Calculated properties

- trigonal CsInTe (P3m1, No. 156): r2SCAN meta-GGA hole conductivity effective mass (directional harmonic mean) 0.684 m₀, frequency of the highest optical mode at Γ in the computed cell 127.8 cm⁻¹
- LiBaAs (P63/mmc): DFT (PBEsol) hole conductivity effective mass (directional harmonic mean) 0.191 m₀
- tetragonal Sr2PdH4 (I4/mmm, No. 139): LAK hole conductivity effective mass (directional harmonic mean) 1.073 m₀
- SrCaBiBr (R3m): DFT (PBEsol) hole conductivity effective mass (directional harmonic mean) 0.277 m₀, Hill shear modulus 11.12 GPa, modulus of elasticity (Hill average) 28.96 GPa, elastic tensor component C11 45.34 GPa, elastic tensor component C12 20.90 GPa
- trigonal BaMnWO6 (P312, No. 149): PBEsol+U (remark: doubtful) hole conductivity effective mass (directional harmonic mean) 1.104 m₀
- tetragonal Ca2AlNbO6 (I4/m, No. 87): r2SCAN meta-GGA (remark: doubtful) hole conductivity effective mass (directional harmonic mean) 1.812 m₀
- orthorhombic cadmium metastannate (Cmcm, No. 63): WC hole conductivity effective mass (directional harmonic mean) 2.700 m₀
- orthorhombic Cs2MgZnAg2Se4 (C222, No. 21): DFT-LDA (remark: doubtful) hole conductivity effective mass (directional harmonic mean) 0.648 m₀
- monoclinic Ga2TaNbO8 (Cm, No. 8): r2SCAN meta-GGA (remark: doubtful) hole conductivity effective mass (directional harmonic mean) 2.559 m₀
- orthorhombic Mg2Cd2BeSe5 (Imm2, No. 44): vdW-DF3-opt2 hole conductivity effective mass (directional harmonic mean) 0.654 m₀
- Rb2MgCdAs2 (P-4m2): DFT (PBEsol) hole conductivity effective mass (directional harmonic mean) 0.456 m₀, Hill shear modulus 16.65 GPa, modulus of elasticity (Hill average) 41.04 GPa, elastic tensor component C11 64.30 GPa, elastic tensor component C12 9.51 GPa
- tetragonal Zn4GeSe5 (I4, No. 79): vdW-DF2 (remark: doubtful) hole conductivity effective mass (directional harmonic mean) 0.480 m₀
- tetragonal Ag3CuCl4 (I-42m, No. 121): PBEsol+U hole conductivity effective mass (directional harmonic mean) 0.877 m₀
- monoclinic Cs3LaIn2S6 (Cm, No. 8): r2SCAN meta-GGA (remark: doubtful) hole conductivity effective mass (directional harmonic mean) 1.723 m₀
- LaSeO (I4/mmm): DFT (PBEsol) hole conductivity effective mass (directional harmonic mean) 0.572 m₀, Hill shear modulus 22.91 GPa, modulus of elasticity (Hill average) 62.27 GPa, elastic tensor component C11 142.3 GPa, elastic tensor component C12 58.37 GPa
- Ru3As7P5 (P1): r2SCAN meta-GGA (remark: doubtful) hole conductivity effective mass (directional harmonic mean) 0.503 m₀
- orthorhombic In2Ga2AlP5 (Imm2, No. 44): r2SCAN-L hole conductivity effective mass (directional harmonic mean) 0.253 m₀
- monoclinic Mg2Hg2ZnS5 (Cm, No. 8): BLYP+D3(BJ) (remark: doubtful) hole conductivity effective mass (directional harmonic mean) 0.447 m₀
- monoclinic Li2In2SeS3 (C2, No. 5): r2SCAN+D4 hole conductivity effective mass (directional harmonic mean) 0.620 m₀
- tetragonal AgInGeS4 (I-4, No. 82): r2SCAN meta-GGA (remark: doubtful) hole conductivity effective mass (directional harmonic mean) 1.009 m₀
- monoclinic CsRbLi2SnSe4 (P2, No. 3): r2SCAN+D3(BJ) hole conductivity effective mass (directional harmonic mean) 1.204 m₀
- triclinic Sr2Al3Ga5S14 (P1, No. 1): r2SCAN+rVV10 (remark: doubtful) hole conductivity effective mass (directional harmonic mean) 1.145 m₀
- tetragonal MgCdSeS (I4_1md, No. 109): DFT-LDA hole conductivity effective mass (directional harmonic mean) 0.384 m₀, frequency of the highest optical mode at Γ in the computed cell 276.5 cm⁻¹, Hill shear modulus 44.33 GPa, modulus of elasticity (Hill average) 112.4 GPa, energy of mixing ΔE_mix (reference states: MgCdS2 and MgCdSe2, both in space group I41/amd) 10.96 meV per atom, ν_VRH 0.267
- trigonal CdZn4Te5 (P3m1, No. 156): DFT-LDA hole conductivity effective mass (directional harmonic mean) 0.267 m₀